DFT results

At the DFT (r2SCAN) level, Ca2MgZn4Ge3 (space group #115) shows a near-Fermi-level density of states (DOS, window half-width ≈ 0.4 eV) of 0.189 states/eV per atom.
At the DFT (r2SCAN) level, K2PdNiH6 (space group #164) shows a near-Fermi-level density of states (DOS, window half-width ≈ 0.4 eV) of 0.094 states/eV per atom.
At the rev-vdW-DF2 level, an Au atom occupying a Ni lattice site (Au_{Ni}) in Mg4NiCu2 (space group #166) (1 in every 4 substituted) shows a near-Fermi-level density of states (DOS, window half-width ≈ 0.4 eV) of 0.358 states/eV per atom.
According to DFT-PBEsol, a Ni atom occupying a Cr lattice site (Ni_{Cr}) in TaNb2CrN2 (space group #129) (1 in every 8 substituted) has a near-Fermi-level density of states (DOS, window half-width ≈ 0.4 eV) of 0.599 states/eV per atom.
At the BEEF-vdW level, RuRhAl4 (space group #65) shows a near-Fermi-level density of states (DOS, window half-width ≈ 0.4 eV) of 0.438 states/eV per atom and an energy of mixing ΔE_mix (reference states: RuAl2 and RhAl2, both in space group I4/mmm) of 30.07 meV/atom.
At the AM05 level, Sc3NiGa2Al3 (space group #157) shows a near-Fermi-level density of states (DOS, window half-width ≈ 0.4 eV) of 0.346 states/eV per atom.
According to hybrid DFT (HSE06), a B atom occupying a C lattice site (B_{C}) (next to 6 Nb) in Nb3WAl2C2 (space group #156) (1 in every 8 substituted) has a near-Fermi-level density of states (DOS, window half-width ≈ 0.4 eV) of 0.286 states/eV per atom.
At the HISS level, a neutral Mg-on-Ag antisite in BaMgAgGa (space group R3m) (32-atom cell) shows a near-Fermi-level density of states (DOS, window half-width ≈ 0.4 eV) of 0.511 states/eV per atom.
At the hybrid DFT (HSE06) level, Ba2Au3AgGa4 (space group C222) shows a near-Fermi-level density of states (DOS, window half-width ≈ 0.4 eV) of 0.460 states/eV per atom.
At the DFT-PBEsol level, Sr2RuZnO6 (space group I4/m) shows a near-Fermi-level density of states (DOS, window half-width ≈ 0.4 eV) of 0.386 states/eV per atom, a spin polarization ratio near the Fermi energy of 64.88 % and a maximum local spin moment of 1.059 μB.
At the DFT (r2SCAN) level, a Cu atom occupying a Co lattice site (Cu_{Co}) in FeCo2Pt5Ni2 (space group #123) (10% Cu-doped) shows a near-Fermi-level density of states (DOS, window half-width ≈ 0.4 eV) of 0.835 states/eV per atom, a spin polarization ratio near the Fermi energy of -59.19 %, a net spin magnetisation per cell of 52.99 μB and a maximum local spin moment of 3.283 μB.
At the DFT (LDA) level, AgZnIn (space group #156) shows a near-Fermi-level density of states (DOS, window half-width ≈ 0.4 eV) of 0.339 states/eV per atom.
At the AM05 level, Ti2Nb2Mo2CoCu (space group #115) shows a near-Fermi-level density of states (DOS, window half-width ≈ 0.4 eV) of 0.887 states/eV per atom, a spin polarization ratio near the Fermi energy of 0.56 % and a maximum local spin moment of 0.226 μB.
At the v2-sregTM level, a Fe atom occupying a Mo lattice site (Fe_{Mo}) in VMoO5 (space group #85) (1 in every 4 substituted) shows a near-Fermi-level density of states (DOS, window half-width ≈ 0.4 eV) of 0.105 states/eV per atom, a spin polarization ratio near the Fermi energy of -63.42 %, a net spin magnetisation per cell of 3.999 μB and a maximum local spin moment of 3.610 μB.
According to OFR2, a neutral Sc-on-Ag antisite defect (Sc_{Ag}) in Sc2PdAg (space group #123) (supercell of 32 atoms) (remark: doubtful: the average over energy may be far from the value at the Fermi level itself, and can even change the other way) has a near-Fermi-level density of states (DOS, window half-width ≈ 0.4 eV) of 0.842 states/eV per atom.
At the DFT (LDA) level, Hf3Zr6N (space group #36) shows a near-Fermi-level density of states (DOS, window half-width ≈ 0.4 eV) of 0.881 states/eV per atom.